compound & symmetry & theory & RPA formation energy [eV/atom] \\
\hline
TlNb6S8 & P-6 & the RPA on formation and cohesion (on PBEsol's orbitals) & -1.20 \\